First-principles data

DFT (r2SCAN) predicts that the (010) surface of Ca$_2$Zn$_3$In [Cm] (t$_{film}$ = 9.1 Å) has a vacuum work function of 3.64 eV.
PBEsol+SOC predicts that a thin film exposing the (0001) face of Co (thickness of about 10 Å, with substitution of the outermost Co by Ir) has a vacuum work function of 5.47 eV.
mBEEF gives the (100) surface of Al$_2$BP$_2$As [I$\bar{4}$m2] (t$_{film}$ = 5.5 Å) (remark: doubtful) a vacuum work function of 5.54 eV.
optB88-vdW gives the (110) surface of AuGeP$_2$ [I$\bar{4}$2d] (t$_{film}$ = 5.9 Å) a vacuum work function of 5.30 eV.
hybrid DFT (HSE06) predicts that the (11$\bar{2}$0) surface of Sc$_4$InBiN$_2$ [P$\bar{6}$m2] (t$_{film}$ = 4.9 Å) has a vacuum work function of 3.55 eV.
DFT-PBEsol predicts that the (0001) surface of YbAl$_2$Ge$_2$ [P$\bar{3}$m1] (t$_{film}$ = 20.2 Å) has a vacuum work function of 4.17 eV.
hybrid DFT (HSE06) predicts that the (001) surface of Pd$_4$As [P$\bar{4}$2$_1$c] (t$_{film}$ = 11.3 Å) has a vacuum work function of 4.80 eV.
DFT (r2SCAN) predicts that the (110) surface of MnFe$_2$Ga [Fm$\bar{3}$m] (t$_{film}$ = 6.0 Å) (remark: not the ground state; doubtful) has a vacuum work function of 4.72 eV.
DFT (LDA) gives the (100) surface of ZrCoSi [P4/nmm] (t$_{film}$ = 5.6 Å) a vacuum work function of 4.12 eV.
DFT (r2SCAN) predicts that the (0001) surface of Mg$_3$YSc$_3$ [P6$_3$/m] (t$_{film}$ = 10.5 Å) has a vacuum work function of 3.77 eV.
DFT (r2SCAN) predicts that the (110) surface of Nb$_2$MoZn [P4/mmm] (t$_{film}$ = 11.5 Å) has a vacuum work function of 4.70 eV.
hybrid DFT (HSE06) gives the (11-20) surface of YAu2In [P63/mmc] (9.4 Å film) a vacuum work function of 4.07 eV.
HISS predicts that a thin film exposing the (100) face of YSc$_2$Sb$_3$ (~8 Å thick ({110} of the parent cubic lattice)) has a vacuum work function of 4.12 eV.
DFT (r2SCAN) gives the (100) surface of AgCu$_2$Al [Pmmn] (t$_{film}$ = 12.9 Å) a vacuum work function of 4.82 eV.
rVV10 gives the (0001) surface of Li2ZnSi [P63/mmc] (8.1 Å film) a vacuum work function of 2.43 eV.
DFT (LDA) gives the (100) surface of BaAu$_2$GaGe [P4/nmm] (t$_{film}$ = 6.9 Å) a vacuum work function of 3.72 eV.
WC predicts that the (10-10) surface of Ca2Pd6Ge3 [P-62m] (6.3 Å film) has a vacuum work function of 3.18 eV.
DFT (r2SCAN) predicts that a thin film exposing the (100) face of Ba$_3$Sr$_2$Pt (thickness ≈ 9 Å, indices referred to the ordered cell, Ca substituted for the outermost Ba) has a vacuum work function of 2.80 eV.
DFT-PBEsol gives a thin film exposing the (110) face of SrCaPtAu (thickness of about 8 Å, with substitution of the outermost Au by Ag) (remark: doubtful: the k-mesh, or the interpolation on it, may be too coarse) a vacuum work function of 2.94 eV.
DFT (LDA) gives the (100) surface of PdCo$_2$Ge$_2$ [P4/mbm] (t$_{film}$ = 10.2 Å) a vacuum work function of 4.86 eV.
BLYP predicts that the (0001) surface of Nb$_2$Co$_3$Zn$_2$ [R$\bar{3}$m] (t$_{film}$ = 6.3 Å) has a vacuum work function of 3.46 eV.
DFT-PBEsol predicts that the (10$\bar{1}$1) surface of Pt$_2$PdIn$_4$ [R$\bar{3}$m] (t$_{film}$ = 7.2 Å) has a vacuum work function of 4.27 eV.
DFT (r2SCAN) predicts that the (010) surface of Pd$_3$AgTe [P2$_1$/m] (t$_{film}$ = 4.7 Å) has a vacuum work function of 4.43 eV.
DFT (r2SCAN) predicts that the (11-20) surface of Co3Zn [R-3m] (5.0 Å film) has a vacuum work function of 4.41 eV.